AuAlSe2 (gold aluminum selenide) (space group Ibam), barium incorporated on the gold sublattice (BaAu), at the defect's most favorable μ limit by r²SCAN+rVV10 with HSE06 band edges => formation energy with Fermi level at valence band top (charge +1) 2.26 eV, formation energy with Fermi level at valence band top (charge -1) 4.80 eV
Er6MnBi2 (space group P-62m), (10-10) surface, ending in Er over Bi by r²SCAN+rVV10 => tensile surface stress averaged over directions 0.3 N/m
(10-11)-oriented intermetallic Zr2RuAl3 surface (space group P63/mmc), terminated by Zr over 2 Al by DFT-r2SCAN => work function 3.96 eV
Ba3SiO5 (space group I4/mcm), Al on Si's site by r²SCAN with HSE06 band edges (remark: further charges may be stable) => unpaired electrons (charge 0) 1, unpaired electrons (charge -1) 0.00
(011)-oriented phase III TlNO3 surface, terminated by O over N and O, from the bulk band edges by DFT-HSE06 => ionization energy 7.50 eV
chalcopyrite-type ZnSnSb2, niobium incorporated on the tin sublattice (NbSn), at the defect's most favorable μ limit by r²SCAN+rVV10 with HSE06 band edges => formation energy with Fermi level at valence band top (charge +1) 2.60 eV, formation energy with Fermi level at valence band top (charge 0) 2.38 eV, formation energy with Fermi level at valence band top (charge -1) 2.58 eV, formation energy with Fermi level at valence band top (charge -2) 3.81 eV
Ag2BeSnS4 (silver beryllium tin sulfide) (space group I-4), nitrogen incorporated on the sulfur sublattice (NS) by DFT-HSE06 => transition level above valence band (0/-1) 0.58 eV, transition level below conduction band (0/-1) 1.50 eV
Ag2GaAlS4 (space group I-4) by DFT-r2SCAN => energy above hull 1 meV/atom, cohesive energy 3.77 eV/atom, density 4.28 g/cm³